Simulation summary

Crystal, Space group, Theory, Result
ScPr2Cs3Se6, "C2/m, monoclinic", r2SCAN+rVV10, me* at 6° from the ab-plane normal 0.69 mₑ; electron mass transverse to that direction 0.50 mₑ
magnesium selenide, "P63/m, hexagonal", r2SCAN+rVV10, effective mass of conduction electrons within the a–b plane 0.30 mₑ; electron mass parallel to the c-axis 0.26 mₑ
MoSi2-type Al2Os, -, r2SCAN, effective mass of conduction electrons within the a–b plane 0.73 mₑ; electron mass parallel to the c-axis 0.60 mₑ
PdSrF4, "I4/mcm, tetragonal", r2SCAN, effective mass of conduction electrons within the a–b plane 3.4 mₑ; electron mass parallel to the c-axis 1.3 mₑ
C18H18N2, "P-1, triclinic", r2SCAN+rVV10, electron mass 2° off the [1−1−1] direction 7.4 mₑ; effective mass of electrons at an angle of 22° to the crystallographic b axis 15 mₑ; conduction-band effective mass 28° off the bc-plane normal 46 mₑ
RbK(OH)2, I4/m, r2SCAN, effective mass of conduction electrons within the a–b plane 0.43 mₑ; electron mass parallel to the c-axis 0.45 mₑ
ZrAgRbSe3, "P21/m, monoclinic", r2SCAN+rVV10, electron effective mass along the b axis 0.39 mₑ; conduction-band effective mass 4° off the bc-plane normal 1.3 mₑ; electron effective mass me* at 4° from c 3.5 mₑ
titanium(IV) fluoride, "C2/c, monoclinic", r2SCAN+rVV10, electron mass parallel to the c-axis 10 mₑ
AlNdGe2O7, "P21/c, monoclinic", r2SCAN, electron effective mass along the b axis 0.39 mₑ; electron effective mass me* at 10° from c 0.41 mₑ; conduction-band effective mass 10° off the bc-plane normal 0.45 mₑ
C9H4OF4, P1, r2SCAN+rVV10, electron mass 5° off the [111] direction 1.8 mₑ; electron mass 12° off the [1−10] direction 6.2 mₑ; electron mass 18° off the [11−1] direction 13 mₑ
In2Li2GeS6, "Cc, monoclinic", r2SCAN, electron mass 13° off the [101] direction 0.42 mₑ; electron mass 13° off the [10−1] direction 0.49 mₑ; electron effective mass along the b axis 0.51 mₑ
CrRbSbCl6, "C2, monoclinic", r2SCAN+U+rVV10, electron effective mass along the b axis 7.6 mₑ; electron mass 17° off the [101] direction 13 mₑ; electron mass 18° off the [10−1] direction 26 mₑ
GaNiEr3S7, "P63, hexagonal", r2SCAN, effective mass of conduction electrons within the a–b plane 6.8 mₑ; electron mass parallel to the c-axis 5.3 mₑ
Re3Se4Cl, "P-1, triclinic", r2SCAN+rVV10, electron mass 23° off the [1−10] direction 1.2 mₑ; effective mass of electrons at an angle of 22° to the crystallographic b axis 1.6 mₑ; me* at 6° from the ab-plane normal 5.7 mₑ
SrTa2O11P2, "R-3m, rhombohedral", r2SCAN, effective mass of conduction electrons within the a–b plane 0.65 mₑ; electron mass parallel to the c-axis 4.7 mₑ
C16H12Br2F2S2, "P-1, triclinic", r2SCAN+rVV10, effective mass of electrons at an angle of 10° to the crystallographic b axis 0.72 mₑ; me* at 9° from the ab-plane normal 2.4 mₑ; conduction-band effective mass 15° off the bc-plane normal 2.8 mₑ
C11H14BrKN4O2Pt, "C2/m, monoclinic", r2SCAN+rVV10, electron effective mass me* at 3° from c 1.3 mₑ; conduction-band effective mass 3° off the bc-plane normal 20 mₑ
Cm5Ru2O12, C2/m, r2SCAN, electron effective mass along the a axis 2.5 mₑ; electron effective mass along the b axis 4.4 mₑ
Fe2OF3, "Imma, orthorhombic", r2SCAN+U, electron effective mass along the a axis 1.7 mₑ; electron effective mass along the b axis 26 mₑ
Bi2Ag3Fr3, "R-3m, rhombohedral", r2SCAN+rVV10, effective mass of conduction electrons within the a–b plane 0.23 mₑ; electron mass parallel to the c-axis 0.18 mₑ
AgCu4As3O12, "C2/c, monoclinic", r2SCAN, conduction-band effective mass 7° off the bc-plane normal 5.2 mₑ
Re3Se4Br, P21/c, r2SCAN, electron effective mass along a direction 7° from [100] 1.4 mₑ; electron effective mass along the b axis 6.3 mₑ; me* at 7° from the ab-plane normal 8.1 mₑ
Mo2YBa3O9, "Cm, monoclinic", r2SCAN+U, electron effective mass along the b axis 4.0 mₑ; me* at 3° from the ab-plane normal 5.4 mₑ; electron effective mass along a direction 3° from [100] 24 mₑ
SnRbPO4, "P21/m, monoclinic", r2SCAN, electron effective mass along the a axis 0.67 mₑ; electron effective mass along the b axis 0.68 mₑ